Relaxed structures from a DFT study of these cases:
- N on O's site with added F near the interface of amorphous SiO2 on amorphous InGaZnO4
- N on O's site near the interface of amorphous SiO2 on amorphous InGaZnO4

They can include metastable forms and reference structures, such as a clean host or a free molecule. Learned potentials proposed many of the starting structures, and made any amorphous part.

A periodic cell (FGa20In20NO149Si35Zn20, charge +2), relaxed in r2SCAN:
246
Lattice="11 0 0 0 11 0 0 0 26.3236" pbc="T T T"
Si 9.396 10.069 0.138
O 4.772 10.301 0.064
O 7.733 10.087 0.226
O 6.785 1.918 0.381
Zn 8.842 2.123 0.43
O 9.98 0.557 0.497
Zn 0.549 5.785 0.519
O 1.635 7.478 0.53
O 2.009 2.454 0.616
O 4.646 3.706 0.566
Ga 6.287 0.188 0.684
O 2.1 10.402 0.741
In 5.445 5.802 0.965
O 9.645 6.068 0.963
O 6.699 7.497 1.155
O 10.072 9.048 1.199
In 0.884 0.885 1.511
O 9.172 3.36 1.879
Zn 3.006 3.684 1.912
In 8.688 7.552 1.926
Ga 1.011 8.671 1.933
O 1.186 4.79 2.158
O 6.08 10.882 2.457
Ga 10.753 3.726 2.723
O 4.317 5.464 2.682
Zn 4.706 9.424 2.688
O 2.779 8.613 2.815
O 0.72 10.339 3.045
O 0.441 2.083 3.132
Zn 7.952 2.635 3.127
O 0.028 7.513 3.127
O 6.131 3.02 3.175
O 3.379 2.559 3.434
O 8.241 8.65 3.617
Zn 3.683 7.07 3.673
Zn 7.638 10.456 3.676
Ga 5.561 4.644 3.825
O 7.073 5.717 3.778
In 5.13 1.367 3.932
Zn 0.872 5.929 3.927
O 8.668 1.087 3.97
Ga 2.256 10.071 4.087
O 3.952 10.667 4.055
O 5.24 8.176 4.177
O 10.391 4.546 4.385
In 10.675 0.794 4.626
Zn 6.936 7.51 4.833
In 10.044 8.323 4.804
O 2.47 6.325 4.978
Ga 2.666 2.338 5.098
O 6.484 0.123 5.179
In 8.475 4.988 5.17
O 1.698 0.78 5.359
O 4.844 4.705 5.53
Zn 5.218 9.651 5.506
O 1.692 9.186 5.569
O 7.349 3.306 5.734
O 9.899 10.152 5.682
O 8.607 6.982 5.768
O 4.356 1.986 5.937
O 1.838 3.759 5.941
O 0.164 6.973 6.063
In 7.963 1.266 6.201
O 10.026 1.957 6.348
Zn 10.931 3.704 6.3
Ga 3.177 5.106 6.297
Ga 1.829 7.621 6.455
Ga 5.657 3.425 6.694
O 6.295 8.369 6.884
O 4.015 10.045 6.995
O 9.434 4.83 7.18
In 1.947 10.632 7.195
O 3.193 6.74 7.404
Ga 9.952 6.689 7.426
Ga 4.676 0.735 7.557
O 6.212 1.817 7.597
Zn 10.016 10.005 7.624
O 3.655 4.038 7.84
Zn 4.605 8.194 7.789
O 8.132 10.771 7.923
O 6.351 4.62 8.074
O 9.285 8.262 8.108
Ga 7.519 8.951 8.111
O 1.591 8.756 8.244
O 2.981 1.204 8.293
Zn 10.323 1.768 8.405
Ga 8.091 4.151 8.379
O 0.318 0.132 8.452
Ga 2.389 2.926 8.626
O 0.539 3.346 8.68
O 0.374 6.234 8.705
O 8.53 2.414 8.768
O 5.664 10.817 8.96
Ga 7.172 1.021 9.167
Zn 4.763 4.738 9.262
In 2.214 7.108 9.428
Ga 10.76 4.804 9.64
O 8.853 5.252 9.729
O 4.311 8.013 9.705
O 7.309 8.367 9.908
Zn 0.999 9.716 10.004
O 2.936 3.037 10.389
N 6.423 2.621 10.484
O 3.485 5.701 10.456
In 4.8 9.915 10.529
Ga 7.918 6.655 10.593
O 5.689 3.58 10.662
O 7.728 0.393 10.857
O 2.712 10.25 11.001
O 10.495 10.34 11.012
O 1.408 7.982 11.207
In 8.588 9.549 11.235
O 0.45 4.984 11.341
O 6.337 6.077 11.335
Ga 4.696 6.918 11.318
In 2.889 1.256 11.372
O 4.988 0.797 11.593
O 9.738 2.361 11.562
Zn 2.36 4.431 11.553
O 9.095 7.435 11.77
Ga 10.626 0.833 12.082
In 7.784 2.14 12.146
O 4.73 8.619 12.231
O 1.18 1.733 12.353
F 8.012 4.304 12.465
In 0.125 6.894 12.477
Zn 10.425 3.817 12.634
In 2.595 8.937 12.914
O 4.325 5.925 13.039
In 6.073 4.749 13.142
O 7.574 9.463 13.108
Si 5.083 1.268 13.188
O 5.884 2.667 13.217
O 2.364 4.289 13.523
O 3.535 1.412 13.554
O 2.028 6.954 13.633
O 9.871 10.951 13.574
O 10.135 5.471 13.696
Zn 8.509 7.851 13.754
Ga 5.734 9.178 13.768
O 10.406 8.339 13.898
O 1.337 10.172 13.939
O 5.899 0.112 13.964
Si 3.009 5.718 14.023
Zn 7.895 0.034 14.307
O 8.258 1.941 14.26
In 1.816 2.302 14.32
O 10.784 2.8 14.311
Si 10.825 9.839 14.334
O 6.536 7.666 14.503
O 4.015 9.192 14.653
O 6.392 5.102 15.102
Si 9.446 2.554 15.186
Si 9.72 5.418 15.259
O 8.58 6.593 15.467
O 3.439 5.666 15.575
Si 6.909 6.514 15.593
O 9.028 4.03 15.713
O 10.393 10.009 15.901
O 0.035 5.701 16.133
Si 4.017 9.601 16.238
O 2.012 2.014 16.267
O 9.78 1.556 16.415
O 5.408 10.404 16.45
O 7.92 10.775 16.481
O 2.76 10.481 16.703
Si 9.536 0.012 16.819
O 4.394 3.648 16.971
Si 3.551 5.023 17.069
O 6.518 6.971 17.076
O 4.181 8.29 17.151
Si 6.523 0.13 17.327
Si 2.443 0.948 17.36
O 6.259 1.724 17.371
O 2.039 4.813 17.617
Si 0.573 5.5 17.635
Si 4.952 2.508 17.972
Si 5.202 7.329 17.953
O 4.343 5.969 18.128
O 3.785 1.409 18.171
O 0.657 6.992 18.263
O 9.85 10.753 18.363
O 1.267 0.787 18.452
O 10.537 4.583 18.474
O 6.611 10.515 18.812
Si 10.865 0.707 19.221
O 10.058 2.101 19.337
O 5.802 8.025 19.3
O 5.398 3.173 19.379
O 2.672 8.113 19.601
Si 1.216 7.41 19.706
Si 10.333 3.625 19.757
Si 5.952 9.537 19.923
O 4.43 9.945 20.305
O 3.164 4.058 20.434
O 0.233 8.459 20.449
O 0.682 3.567 20.633
O 1.375 6.076 20.592
O 0.148 0.086 20.673
Si 4.745 3.887 20.662
O 9.107 4.19 20.674
O 5.332 5.384 20.895
Si 3.387 8.847 20.86
Si 1.802 4.608 21.08
O 6.783 9.668 21.295
Si 0.652 9.731 21.376
O 2.245 9.65 21.671
O 4.091 7.683 21.766
O 4.993 2.995 21.989
Si 5.048 6.422 22.101
Si 8.831 3.993 22.251
O 7.565 3.041 22.51
O 6.494 6.981 22.514
O 1.929 4.713 22.685
O 6.153 0.817 22.817
O 10.954 9.677 22.813
Si 6.847 10.355 22.779
O 10.201 3.45 22.913
O 8.938 8.023 22.892
Si 6.142 2.416 22.959
O 8.554 5.401 23.057
O 8.44 10.603 23.055
O 4.388 5.559 23.334
Si 7.888 6.875 23.275
Si 9.505 9.452 23.425
Si 2.94 5.049 23.881
O 6.204 9.424 23.915
O 5.792 2.849 24.494
Si 10.601 3.412 24.477
O 0.753 2.289 24.676
O 2.384 6.313 24.75
O 2.997 3.669 24.753
O 7.651 6.915 24.889
O 2.909 9.056 25.045
O 9.747 9.47 25.02
O 3.019 0.898 25.073
O 9.144 3.116 25.186
O 10.937 4.858 25.169
Si 2.249 2.341 25.327
In 8.755 5.217 25.665
Si 2.819 7.556 25.7
In 6.246 8.426 25.65
Si 3.188 10.46 25.853
Si 5.949 3.217 26.058
O 4.373 7.257 26.169
O 6.877 4.555 26.29

A periodic cell (FGa20In20NO149Si35Zn20), relaxed in r2SCAN:
246
Lattice="11 0 0 0 11 0 0 0 26.3236" pbc="T T T"
Si 9.432 10.091 0.134
O 7.769 10.114 0.235
O 10.048 0.576 0.434
O 6.82 1.935 0.394
Zn 8.891 2.131 0.507
Zn 0.591 5.808 0.531
O 1.664 7.526 0.538
O 2.042 2.489 0.598
O 4.659 3.719 0.551
Ga 6.329 0.211 0.728
O 2.234 10.489 0.755
O 9.695 6.138 0.924
In 5.468 5.809 0.979
O 6.753 7.481 1.151
O 10.109 9.075 1.191
In 0.932 0.911 1.507
O 9.16 3.466 1.858
Zn 3.002 3.716 1.94
In 8.741 7.576 1.95
Ga 1.034 8.674 1.988
O 1.204 4.821 2.152
O 6.06 10.872 2.475
Ga 10.746 3.772 2.723
O 4.345 5.486 2.694
O 2.802 8.639 2.842
Zn 4.709 9.445 2.76
O 0.762 10.358 3.01
O 0.472 2.134 3.098
Zn 7.949 2.681 3.147
O 6.116 3.046 3.107
O 0.009 7.531 3.133
O 3.386 2.551 3.417
O 8.776 1.042 3.559
O 8.225 8.66 3.615
Zn 3.695 7.083 3.711
Zn 7.682 10.495 3.701
O 7.102 5.695 3.848
Ga 5.586 4.646 3.851
In 5.17 1.411 3.979
Zn 0.821 5.948 4.008
Ga 2.272 10.147 4.111
O 3.989 10.7 4.119
O 5.245 8.197 4.222
O 10.357 4.589 4.361
In 10.613 0.841 4.567
Zn 6.937 7.495 4.829
In 10.014 8.345 4.823
O 2.462 6.334 4.98
Ga 2.652 2.349 5.077
O 6.582 0.216 5.209
O 1.667 0.79 5.309
In 8.463 4.966 5.335
O 4.818 4.725 5.535
O 7.262 3.265 5.642
O 1.702 9.209 5.556
Zn 5.301 9.714 5.554
O 9.877 10.192 5.645
O 8.594 7.015 5.781
O 4.325 2.006 5.932
O 1.825 3.772 5.912
O 0.168 7.025 6.046
O 9.991 1.986 6.251
Zn 10.928 3.745 6.343
Ga 3.157 5.115 6.319
In 7.922 1.367 6.472
Ga 1.829 7.653 6.459
Ga 5.654 3.503 6.733
O 6.284 8.392 6.887
O 4.024 10.075 7.006
O 9.545 4.861 7.179
In 1.929 10.646 7.168
Ga 9.95 6.679 7.41
O 3.185 6.763 7.392
Ga 4.62 0.786 7.576
Zn 9.951 10.039 7.598
O 6.107 1.905 7.67
Zn 4.598 8.181 7.776
O 3.591 4.072 7.879
O 8.075 10.741 7.972
O 6.287 4.689 8.097
O 9.302 8.262 8.108
Ga 7.534 8.94 8.103
O 1.612 8.776 8.238
O 2.912 1.228 8.258
O 0.291 0.137 8.4
Zn 10.315 1.775 8.373
O 8.496 2.309 8.576
Ga 2.325 2.938 8.607
O 0.49 3.352 8.627
O 0.383 6.263 8.703
O 5.577 10.938 9.033
Ga 7.678 3.93 9.056
Ga 7.002 1.16 9.384
Zn 4.722 4.559 9.409
In 2.202 7.107 9.423
Ga 10.694 4.815 9.555
O 8.822 5.271 9.74
O 4.304 7.999 9.692
O 7.3 8.393 9.898
Zn 1.009 9.737 9.97
N 6.737 2.932 10.39
O 2.771 3.024 10.384
O 3.413 5.714 10.482
In 4.768 9.879 10.524
Ga 7.916 6.698 10.579
O 7.722 0.388 10.945
O 5.491 3.555 10.86
O 2.691 10.274 10.983
O 10.503 10.341 10.974
O 1.397 7.997 11.205
In 8.598 9.555 11.212
O 0.386 4.993 11.283
O 6.351 6.158 11.342
Ga 4.669 6.896 11.304
In 2.964 1.283 11.393
O 9.8 2.352 11.523
Zn 2.286 4.45 11.539
O 4.977 0.663 11.688
O 9.111 7.453 11.754
Ga 10.65 0.814 12.065
In 7.811 2.208 12.087
O 4.685 8.593 12.232
O 1.231 1.624 12.406
In 0.116 6.886 12.448
Zn 10.411 3.824 12.609
F 8.086 4.349 12.56
In 5.988 4.604 12.881
In 2.572 8.929 12.884
O 4.304 5.913 13.017
O 7.55 9.416 13.07
Si 5.129 1.207 13.238
O 6.014 2.541 13.277
O 2.338 4.283 13.513
O 9.887 10.895 13.54
O 3.6 1.483 13.614
O 2.012 6.945 13.631
O 10.191 5.455 13.699
Zn 8.481 7.828 13.737
Ga 5.706 9.152 13.751
O 10.387 8.295 13.919
Si 3.001 5.71 13.999
O 1.341 10.112 13.991
O 5.901 0.042 14.056
Zn 7.904 0.013 14.207
O 8.332 1.889 14.22
In 1.834 2.296 14.321
O 10.812 2.809 14.309
Si 10.818 9.794 14.335
O 6.495 7.705 14.564
O 3.982 9.199 14.65
O 6.324 5.062 14.867
Si 9.47 2.529 15.164
Si 9.688 5.389 15.227
O 8.511 6.527 15.39
Si 6.83 6.417 15.484
O 3.407 5.647 15.569
O 9.019 3.995 15.697
O 10.369 9.988 15.899
O 10.961 5.708 16.156
Si 4.002 9.569 16.232
O 1.992 1.96 16.273
O 9.799 1.547 16.416
O 5.371 10.385 16.512
O 7.91 10.778 16.479
Si 9.522 0.006 16.804
O 2.747 10.427 16.753
O 4.368 3.638 16.977
O 6.451 6.75 17.02
Si 3.507 5.005 17.057
O 4.189 8.228 17.1
Si 6.52 0.124 17.317
Si 2.434 0.91 17.369
O 6.244 1.718 17.366
O 1.992 4.775 17.595
Si 0.535 5.482 17.63
Si 5.194 7.256 17.901
Si 4.935 2.493 17.965
O 3.772 1.394 18.179
O 4.262 5.949 18.152
O 0.648 6.974 18.258
O 9.843 10.745 18.354
O 1.272 0.763 18.484
O 10.515 4.575 18.501
O 6.647 10.52 18.811
Si 10.856 0.682 19.222
O 5.837 8.002 19.213
O 10.065 2.084 19.36
O 5.389 3.152 19.376
O 2.674 8.111 19.567
Si 1.228 7.393 19.688
Si 10.33 3.609 19.778
Si 5.976 9.504 19.872
O 4.451 9.918 20.248
O 0.247 8.43 20.45
O 3.166 4.012 20.474
O 1.414 6.062 20.568
O 0.124 0.051 20.678
O 0.679 3.568 20.655
Si 4.753 3.859 20.67
O 9.103 4.162 20.698
Si 3.403 8.838 20.819
O 5.334 5.36 20.883
Si 1.81 4.601 21.095
O 6.784 9.621 21.262
Si 0.665 9.706 21.371
O 2.266 9.646 21.635
O 4.119 7.677 21.719
O 5.027 2.969 21.993
Si 5.068 6.415 22.08
Si 8.841 3.97 22.279
O 7.589 3 22.536
O 6.522 6.953 22.483
O 1.924 4.758 22.695
Si 6.88 10.314 22.743
O 6.178 0.776 22.802
O 10.99 9.63 22.818
O 10.216 3.438 22.933
O 8.965 7.99 22.888
Si 6.162 2.376 22.974
O 8.479 10.571 22.981
O 8.556 5.378 23.067
O 4.395 5.575 23.316
Si 7.898 6.856 23.285
Si 9.526 9.424 23.415
Si 2.947 5.091 23.887
O 6.281 9.364 23.881
O 5.803 2.807 24.503
Si 10.628 3.413 24.498
O 0.798 2.302 24.657
O 3.021 3.708 24.74
O 2.414 6.365 24.751
O 7.658 6.905 24.89
O 3.079 0.943 25.036
O 2.948 9.098 25.047
O 9.739 9.47 25.008
O 9.184 3.108 25.222
O 10.972 4.863 25.172
Si 2.29 2.37 25.319
In 8.778 5.205 25.709
Si 2.852 7.604 25.717
In 6.29 8.455 25.677
Si 3.267 10.512 25.837
Si 5.966 3.214 26.065
O 4.403 7.287 26.181
O 6.881 4.565 26.258
O 4.869 10.341 26.29

A periodic cell (FGa20In20NO149Si35Zn20, charge -1, net moment 1 μB), relaxed in r2SCAN:
246
Lattice="11 0 0 0 11 0 0 0 26.3236" pbc="T T T"
O 6.875 4.566 0.023
O 4.758 10.332 0.035
Si 9.307 10.084 0.091
O 7.615 9.989 0.157
O 9.756 0.567 0.36
O 6.713 1.912 0.399
O 1.545 7.515 0.524
Zn 8.848 2.159 0.615
O 4.626 3.787 0.562
Zn 0.466 5.807 0.571
Ga 6.278 0.178 0.734
O 2.165 2.538 0.715
O 2.122 10.471 0.824
In 5.4 5.825 0.951
O 9.568 6.066 0.978
O 6.66 7.482 1.147
O 9.989 9.072 1.187
In 8.649 7.575 1.934
Ga 0.926 8.741 1.933
Zn 3.002 3.91 1.996
O 9.044 3.301 2.134
In 1.946 1.045 2.207
O 1.085 4.779 2.174
O 6.076 10.785 2.491
O 4.313 5.434 2.694
Zn 4.652 9.39 2.746
Ga 10.69 3.666 2.831
O 2.726 8.482 2.841
O 5.985 2.868 3.123
O 10.948 7.52 3.104
O 0.427 2.041 3.234
O 0.748 10.261 3.166
O 3.139 2.534 3.424
O 3.555 10.949 3.353
Zn 7.868 2.594 3.47
O 8.143 8.545 3.679
Ga 5.587 4.534 3.793
Zn 3.673 7.016 3.78
Zn 7.485 10.325 3.827
O 7.039 5.664 3.921
Zn 0.816 5.954 3.91
In 5.095 1.221 4.043
O 8.571 0.9 4.144
Ga 2.278 9.878 4.167
O 5.143 8.239 4.292
O 10.35 4.615 4.434
In 10.653 0.654 4.601
In 9.947 8.233 4.816
Zn 6.849 7.419 4.919
O 2.424 6.17 4.951
Ga 2.584 2.208 5.174
O 6.273 10.893 5.282
O 1.736 0.563 5.4
O 4.798 4.588 5.443
O 7.342 3.155 5.473
In 8.389 4.965 5.457
O 2.607 9.045 5.724
O 10.1 10.01 5.768
O 4.259 1.84 5.921
O 8.621 6.977 5.884
Zn 5.114 9.337 5.991
O 1.866 3.603 6.141
O 0.21 7.14 6.124
O 10.171 1.95 6.2
Zn 10.925 3.748 6.208
In 7.999 1.248 6.296
Ga 3.172 4.98 6.292
Ga 1.928 7.556 6.56
Ga 5.65 3.516 6.752
O 6.256 7.94 6.958
O 9.586 4.809 7.267
In 2.119 10.544 7.299
O 6.224 1.872 7.53
O 3.025 6.399 7.46
Ga 10.027 6.689 7.515
O 4.281 10.154 7.539
O 6.731 4.87 7.583
Ga 4.64 0.954 7.743
Zn 9.973 9.985 7.717
O 4.021 3.962 7.812
O 7.953 10.685 7.833
Ga 7.49 8.839 7.976
Zn 10.572 1.807 8.211
O 9.242 8.235 8.247
O 1.664 8.666 8.225
O 2.882 1.315 8.347
O 8.674 2.204 8.328
O 0.382 0.076 8.366
Zn 5.665 6.433 8.383
Ga 2.58 3.115 8.59
Ga 8.018 3.948 8.625
O 0.739 3.333 8.806
O 0.371 6.265 8.807
Ga 7.166 1.152 9.227
In 2.347 6.996 9.446
O 4.481 7.552 9.498
O 5.278 0.586 9.604
Ga 10.796 4.744 9.625
O 6.895 8.844 9.721
In 4.842 9.536 9.826
O 6.872 3.007 9.859
O 8.95 4.972 9.86
Zn 1.014 9.618 9.948
O 3.348 3.093 10.366
Zn 5.205 3.77 10.435
O 6.113 5.604 10.368
O 2.898 10.127 10.653
O 10.389 10.251 10.743
O 7.857 0.509 10.839
O 3.302 5.746 10.794
In 3.162 1.111 10.938
In 8.491 9.408 10.937
Ga 7.861 5.856 11.229
O 1.405 8.036 11.151
O 9.819 2.454 11.337
O 0.501 4.945 11.329
Ga 4.847 6.667 11.387
Zn 2.352 4.3 11.569
O 9.064 7.274 11.572
Ga 10.595 0.823 11.697
In 7.782 2.45 11.767
O 1.288 1.546 11.898
O 5.645 2.452 12.139
O 4.673 8.524 12.051
In 0.137 6.871 12.332
F 6.631 6.979 12.35
N 7.635 4.463 12.528
Zn 10.518 3.786 12.561
In 2.672 8.864 12.766
O 7.581 9.411 12.829
O 3.59 1.13 13.042
O 4.504 5.622 13.146
O 9.95 0.005 13.299
Si 5.117 1.555 13.428
O 5.92 0.138 13.55
O 2.362 4.119 13.507
O 2.117 6.817 13.473
Ga 5.75 9.173 13.516
Zn 7.919 0.118 13.649
O 10.124 5.458 13.61
Zn 8.462 7.83 13.562
O 10.38 8.351 13.686
O 1.365 10.133 13.783
In 1.851 1.976 13.942
Si 3.05 5.563 13.94
O 8.212 1.978 14.008
In 6.043 4.312 13.961
O 10.825 2.671 14.131
Si 10.814 9.855 14.1
O 4.061 9.204 14.523
O 5.217 2.567 14.662
O 6.68 8.066 14.759
Si 9.434 2.496 14.953
Si 9.702 5.4 15.169
O 8.631 6.623 15.415
O 8.991 3.98 15.483
O 3.344 5.624 15.535
O 6.253 5.464 15.582
O 10.3 10.028 15.651
Si 7.004 6.838 15.757
O 2.146 1.922 15.918
O 10.997 5.584 16.11
Si 4.077 9.664 16.084
O 9.712 1.541 16.227
O 5.343 10.659 16.248
O 7.871 10.757 16.52
O 2.746 10.429 16.589
Si 9.476 10.994 16.64
Si 3.566 5.101 17.043
Si 2.474 0.951 17.127
O 4.392 3.729 17.062
O 4.348 8.438 17.091
Si 6.475 0.186 17.246
O 6.753 7.302 17.289
O 6.305 1.788 17.423
Si 0.55 5.463 17.613
O 2.064 4.899 17.666
Si 4.943 2.516 17.948
O 3.774 1.403 18.012
O 4.407 6.099 18.019
Si 5.284 7.454 17.959
O 1.259 0.947 18.199
O 0.535 6.968 18.236
O 9.94 10.73 18.159
O 10.552 4.525 18.488
O 6.378 10.507 18.721
Si 10.916 0.695 19.023
O 10.059 2.045 19.287
O 5.32 3.08 19.43
O 5.657 8.062 19.428
O 2.554 8.108 19.577
Si 1.109 7.374 19.678
Si 10.317 3.556 19.759
Si 5.799 9.613 19.926
O 0.275 0.021 20.44
O 4.274 9.974 20.363
O 3.096 4.017 20.453
O 1.299 6.031 20.547
O 0.11 8.388 20.45
O 0.63 3.515 20.691
Si 4.677 3.843 20.678
O 9.083 4.088 20.689
O 5.253 5.349 20.87
Si 3.277 8.806 20.858
Si 1.742 4.588 21.093
Si 0.557 9.702 21.306
O 6.674 9.818 21.263
O 3.991 7.635 21.739
O 2.116 9.529 21.718
O 4.934 3.002 22.035
Si 4.986 6.404 22.066
Si 8.794 3.954 22.275
O 6.444 6.973 22.419
O 7.517 3.011 22.531
O 1.888 4.757 22.689
O 10.764 9.812 22.686
O 8.86 8.03 22.837
Si 6.705 10.368 22.803
O 6.03 0.834 22.928
Si 6.08 2.435 23.017
O 10.135 3.425 23.004
O 8.499 5.402 22.997
O 8.286 10.596 23.128
Si 7.816 6.871 23.22
O 4.354 5.565 23.329
Si 9.392 9.461 23.413
O 6.041 9.345 23.839
Si 2.899 5.08 23.895
O 5.764 2.93 24.527
Si 10.553 3.447 24.576
O 2.355 6.367 24.735
O 0.726 2.364 24.815
O 2.952 3.71 24.769
O 7.551 6.91 24.828
O 9.682 9.388 24.992
O 2.98 0.941 25.113
O 2.826 9.108 25.083
O 10.894 4.941 25.16
O 9.12 3.182 25.328
Si 2.236 2.386 25.427
In 8.695 5.274 25.656
Si 2.748 7.599 25.72
In 6.179 8.466 25.654
Si 3.155 10.501 25.898
Si 5.937 3.237 26.107
O 4.301 7.301 26.197

A periodic cell (FGa20In20NO149Si35Zn20, charge -1, net moment 1 μB), relaxed in r2SCAN:
246
Lattice="11 0 0 0 11 0 0 0 26.3236" pbc="T T T"
O 6.882 4.553 0.016
O 4.762 10.314 0.036
Si 9.317 10.07 0.102
O 7.625 9.971 0.158
O 9.761 0.552 0.387
O 6.722 1.898 0.385
O 1.545 7.494 0.522
Zn 8.85 2.147 0.624
O 4.634 3.767 0.554
Zn 0.46 5.788 0.601
Ga 6.288 0.166 0.72
O 2.167 2.524 0.718
O 2.118 10.462 0.804
In 5.405 5.806 0.944
O 9.557 6.039 0.995
O 6.659 7.468 1.162
O 9.994 9.048 1.19
In 8.652 7.564 1.942
Ga 0.926 8.715 1.932
Zn 2.993 3.896 1.994
In 1.922 1.023 2.201
O 9.041 3.248 2.176
O 1.07 4.75 2.202
O 6.085 10.777 2.475
O 4.312 5.408 2.683
Zn 4.652 9.375 2.72
O 2.72 8.461 2.831
Ga 10.682 3.636 2.871
O 6.007 2.853 3.122
O 10.956 7.479 3.1
O 0.758 10.254 3.133
O 0.434 2.02 3.279
O 3.544 10.932 3.306
O 3.141 2.535 3.433
Zn 7.879 2.523 3.511
O 8.177 8.549 3.695
Ga 5.582 4.514 3.783
Zn 3.668 6.996 3.757
O 7.042 5.632 3.93
Zn 7.432 10.295 3.864
In 5.069 1.21 3.992
Zn 0.801 5.915 3.955
O 8.589 0.822 4.22
O 5.152 8.206 4.246
Ga 2.275 9.863 4.154
O 10.348 4.556 4.492
In 10.678 0.618 4.642
In 9.977 8.189 4.824
O 2.441 6.142 4.949
Zn 6.849 7.404 4.886
Ga 2.604 2.228 5.189
O 6.165 10.865 5.25
O 1.798 0.567 5.367
O 4.794 4.583 5.442
O 7.336 3.106 5.487
In 8.365 4.952 5.487
O 2.681 9.015 5.698
O 10.603 9.861 5.772
O 4.318 1.916 5.895
O 8.615 6.981 5.879
Zn 5.042 9.31 5.962
O 0.238 7.02 6.114
O 1.902 3.593 6.238
In 8.002 1.241 6.349
O 10.18 1.879 6.282
Zn 10.919 3.685 6.289
Ga 3.198 4.993 6.304
Ga 1.943 7.542 6.543
Ga 5.662 3.47 6.704
O 6.228 7.918 6.917
O 9.556 4.784 7.282
In 2.034 10.503 7.251
O 6.727 4.856 7.508
O 3.1 6.417 7.454
Ga 10.072 6.631 7.536
O 8.178 10.485 7.453
O 6.196 1.798 7.556
O 4.264 10.141 7.555
Ga 4.553 0.954 7.663
Zn 10.062 9.851 7.658
O 4.061 3.924 7.907
Ga 7.541 8.8 7.868
O 2.787 1.307 8.122
O 1.625 8.631 8.183
Zn 10.447 1.703 8.328
Zn 5.666 6.6 8.329
O 9.258 8.134 8.282
O 0.358 0.015 8.447
O 8.563 2.215 8.392
Ga 2.473 3.047 8.521
Ga 7.994 4.006 8.617
O 0.635 3.27 8.782
O 0.434 6.174 8.795
Ga 6.893 1.414 9.337
In 2.344 6.992 9.441
O 4.402 7.654 9.523
O 5.086 0.705 9.627
O 6.867 9.012 9.582
Ga 10.803 4.697 9.66
In 4.786 9.626 9.77
O 6.686 3.225 9.87
Zn 4.934 4.161 9.868
O 8.969 4.958 9.874
Zn 1.013 9.695 9.994
O 6.198 5.873 10.188
O 3.22 3.058 10.289
O 3.484 5.621 10.641
O 7.748 0.611 10.743
O 2.871 10.206 10.72
In 8.438 9.537 10.849
O 10.375 10.302 10.846
In 3.311 1.174 11.099
O 1.418 8.031 11.116
Ga 7.863 5.915 11.166
O 0.533 4.962 11.344
Ga 4.89 6.761 11.345
O 9.786 2.46 11.403
Zn 2.39 4.305 11.547
O 9.055 7.323 11.533
Ga 10.633 0.867 11.808
In 7.717 2.503 11.79
O 1.326 1.589 11.985
O 4.679 8.582 12.062
O 5.628 2.235 12.16
In 0.11 6.907 12.323
F 6.619 7.014 12.34
N 7.543 4.52 12.458
Zn 10.531 3.812 12.585
O 7.547 9.501 12.734
In 2.677 8.911 12.758
O 4.483 5.708 13.112
O 3.598 1.067 13.216
O 9.948 0.04 13.394
O 2.098 6.847 13.444
Si 5.144 1.519 13.541
O 2.391 4.154 13.488
Zn 8.433 7.909 13.466
Ga 5.749 9.204 13.543
O 10.085 5.487 13.608
Zn 7.929 0.14 13.706
O 10.34 8.363 13.692
O 5.947 0.115 13.784
O 1.349 10.101 13.806
In 5.994 4.377 13.927
Si 3.046 5.612 13.927
In 1.869 2.044 14.008
O 8.213 2.026 14.002
Si 10.803 9.849 14.144
O 10.83 2.711 14.163
O 4.06 9.18 14.557
O 5.235 2.635 14.686
O 6.784 8.114 14.713
Si 9.429 2.522 14.967
Si 9.704 5.425 15.184
O 8.994 4.003 15.507
O 6.252 5.539 15.535
O 3.35 5.641 15.521
O 8.665 6.64 15.506
Si 7.043 6.885 15.747
O 10.31 10.005 15.703
O 2.121 1.986 15.985
O 0.032 5.579 16.093
Si 4.044 9.664 16.112
O 9.701 1.538 16.222
O 5.323 10.624 16.332
O 7.867 10.755 16.527
O 2.724 10.47 16.579
Si 9.472 10.995 16.658
O 4.403 3.733 17.048
Si 3.579 5.107 17.03
O 4.264 8.432 17.126
Si 2.464 0.978 17.161
Si 6.48 0.177 17.277
O 6.721 7.382 17.254
O 6.304 1.782 17.426
Si 0.568 5.47 17.603
O 2.083 4.907 17.661
Si 4.949 2.526 17.946
O 3.772 1.422 18.036
O 4.431 6.09 18.011
Si 5.262 7.473 17.954
O 1.258 0.945 18.242
O 0.555 6.973 18.231
O 9.923 10.75 18.184
O 10.566 4.537 18.483
O 6.418 10.52 18.763
Si 10.902 0.708 19.049
O 10.051 2.064 19.297
O 5.338 3.104 19.419
O 5.655 8.066 19.425
O 2.572 8.108 19.586
Si 1.125 7.378 19.675
Si 10.325 3.576 19.759
Si 5.816 9.608 19.942
O 3.108 4.021 20.45
O 0.124 8.396 20.442
O 4.292 9.979 20.378
O 0.248 0.034 20.469
O 1.309 6.036 20.549
O 0.641 3.52 20.686
Si 4.69 3.853 20.673
O 9.101 4.118 20.698
O 5.26 5.36 20.874
Si 3.289 8.813 20.867
Si 1.754 4.591 21.09
Si 0.562 9.705 21.311
O 6.689 9.788 21.283
O 2.124 9.544 21.714
O 3.998 7.642 21.755
O 4.951 3 22.023
Si 4.99 6.407 22.076
Si 8.807 3.956 22.281
O 6.449 6.97 22.434
O 7.534 3.004 22.521
O 1.898 4.75 22.686
O 10.78 9.791 22.699
Si 6.718 10.358 22.815
O 6.046 0.828 22.919
O 8.868 8.02 22.85
Si 6.095 2.43 23.004
O 10.145 3.424 23.012
O 8.501 5.394 23.024
O 8.3 10.588 23.141
Si 7.821 6.867 23.236
O 4.362 5.557 23.333
Si 9.405 9.451 23.424
Si 2.906 5.069 23.895
O 6.049 9.347 23.857
O 5.775 2.925 24.515
Si 10.562 3.435 24.585
O 2.36 6.355 24.732
O 0.734 2.349 24.817
O 2.957 3.699 24.77
O 7.556 6.908 24.844
O 9.7 9.382 25.002
O 2.996 0.933 25.109
O 2.835 9.091 25.078
O 10.903 4.927 25.177
O 9.131 3.165 25.338
Si 2.245 2.374 25.427
In 8.704 5.263 25.654
Si 2.75 7.585 25.719
In 6.18 8.454 25.665
Si 3.16 10.488 25.89
Si 5.945 3.223 26.096
O 4.302 7.286 26.203
